Computed values

Task: estimate the PBE+U result for Sr3VRuO7 (I4mm).
Answer: lattice constant a 3.935 Å and lattice constant c 20.40 Å

Q: What does PBE give for Pb3Ge2Si (P3m1) (at 1 GPa)?
A: The lattice constant a is 4.478 Å, the lattice constant c is 10.99 Å, the density is 6.918 g/cm³, the mean distance to the nearest neighbour is 2.732 Å, the shortest distance from Ge to its first shell of neighbours is 2.752 Å and the longest distance from Ge to its first shell of neighbours is 2.769 Å.

Task: estimate the PBE+U result for Na1 O4 V2 (Pmmn, #59).
Answer: lattice constant a 6.077 Å, lattice constant b 11.54 Å and lattice constant c 5.084 Å

Q: What does PBEsol give for N5 Sc4 Y1 (R-3m, #166) ((0001) in-plane biaxial strain of -4.5%)?
A: The lattice constant a is 3.074 Å, the lattice constant c is 40.28 Å, the density is 5.119 g/cm³, the mean distance to the nearest neighbour is 2.214 Å, the shortest distance from N to its first shell of neighbours is 2.202 Å and the longest distance from N to its first shell of neighbours is 2.316 Å.